Simulation summary

1. YAl3O6 (space group R3): PBE ρ_calc 4.467 g/cm^3, average nearest-neighbour interatomic distance 1.920 angstrom, cell length a 5.065 angstrom, cell parameter along the c axis 13.34 angstrom, average distance from the Y site to its 6 nearest neighbors 2.308 angstrom
2. Ga2O3 (space group P-4m2): PBEsol ρ_calc 5.511 g/cm^3, average nearest-neighbour interatomic distance 2.022 angstrom, cell length a 3.413 angstrom, cell parameter along the c axis 4.848 angstrom, average distance from the Ga site to its 6 nearest neighbors 2.057 angstrom; vs measured: Ga2O3 (α (corundum type), R-3c): density 6.4762 g/cm³ (297 K, X-ray density)
3. Mn3NRu (space group C2): PBE (remark: not the ground state; doubtful) ρ_calc 8.130 g/cm^3, average nearest-neighbour interatomic distance 1.873 angstrom, cell length a 7.062 angstrom, unit cell dimension b 7.552 angstrom, cell parameter along the c axis 4.292 angstrom, lattice angle β of the conventional cell 92.58 deg
4. Fe2Hf (space group Fd-3m): PBEsol ρ_calc 11.87 g/cm^3, average nearest-neighbour interatomic distance 2.570 angstrom, cell length a 6.874 angstrom, average distance from the Hf site to its 16 nearest neighbors 2.882 angstrom; vs measured: a = 7.028 Å (C15, 298 K)
5. H8KLi3N4 (space group I-4): PBEsol ρ_calc 1.243 g/cm^3, average nearest-neighbour interatomic distance 1.336 angstrom, cell length a 5.008 angstrom, cell parameter along the c axis 13.21 angstrom, average distance from the K site to its 14 nearest neighbors 2.954 angstrom
6. MgN2Zr (space group R-3m): PBEsol ρ_calc 5.268 g/cm^3, average nearest-neighbour interatomic distance 2.229 angstrom, cell length a 3.200 angstrom, cell parameter along the c axis 15.31 angstrom, average distance from the Zr site to its 6 nearest neighbors 2.212 angstrom
7. CNTa2 (space group C2/m): r2SCAN ρ_calc 14.70 g/cm^3, average nearest-neighbour interatomic distance 2.195 angstrom, cell length a 10.41 angstrom, unit cell dimension b 3.130 angstrom, cell parameter along the c axis 5.470 angstrom, lattice angle β of the conventional cell 100.3 deg
8. O4SiZr (space group P-4m2): PBEsol ρ_calc 5.067 g/cm^3, average nearest-neighbour interatomic distance 1.887 angstrom, cell length a 3.324 angstrom, cell parameter along the c axis 5.437 angstrom, average distance from the Si site to its 4 nearest neighbors 1.822 angstrom; vs measured: O4SiZr (phase not stated): density 4.7 g/cm³
9. Co2GeWO7 (space group Cm): PBEsol ρ_calc 5.922 g/cm^3, average nearest-neighbour interatomic distance 1.830 angstrom, cell length a 6.324 angstrom, unit cell dimension b 8.667 angstrom, cell parameter along the c axis 5.072 angstrom, lattice angle β of the conventional cell 101.2 deg
10. BiGeInTe4 (space group P2): PBE ρ_calc 6.109 g/cm^3, average nearest-neighbour interatomic distance 2.844 angstrom, cell length a 7.239 angstrom, unit cell dimension b 9.669 angstrom, cell parameter along the c axis 7.293 angstrom, lattice angle β of the conventional cell 105.0 deg
11. OP2Te2 (space group P4/nmm): PBE+D3(BJ) ρ_calc 5.637 g/cm^3, average nearest-neighbour interatomic distance 2.383 angstrom, cell length a 3.716 angstrom, cell parameter along the c axis 14.21 angstrom, mean distance between the P site and its first-shell neighbors 2.415 angstrom
12. LiMnO2 (space group P-1): PBE ρ_calc 4.117 g/cm^3, average nearest-neighbour interatomic distance 1.958 angstrom, cell length a 2.799 angstrom, unit cell dimension b 3.104 angstrom, cell parameter along the c axis 5.070 angstrom, average distance from the Li site to its 6 nearest neighbors 2.169 angstrom; vs measured: LiMnO2 (orthorhombic, Pmmn): density 4.2 g/cm³
13. MoZn3 (space group Pm-3m): PBE ρ_calc 8.413 g/cm^3, average nearest-neighbour interatomic distance 2.732 angstrom, cell length a 3.863 angstrom, average distance from the Mo site to its 12 nearest neighbors 2.732 angstrom
14. ordered Al0.25Ga0.75N (space group Pm): PBE ρ_calc 5.284 g/cm^3, average nearest-neighbour interatomic distance 1.935 angstrom, cell length a 5.194 angstrom, unit cell dimension b 3.195 angstrom, cell parameter along the c axis 5.532 angstrom, lattice angle β of the conventional cell 90.04 deg
15. TiTaO4 (space group Cmmm): PBE ρ_calc 7.088 g/cm^3, average nearest-neighbour interatomic distance 2.016 angstrom, cell length a 6.672 angstrom, unit cell dimension b 6.810 angstrom, cell parameter along the c axis 3.019 angstrom, average distance from the Ta site to its 6 nearest neighbors 2.023 angstrom
16. Zr2Ge2PI (space group P4mm): PBE ρ_calc 6.403 g/cm^3, average nearest-neighbour interatomic distance 2.751 angstrom, cell length a 3.700 angstrom, cell parameter along the c axis 9.200 angstrom, average distance from the I site to its 5 nearest neighbors 3.074 angstrom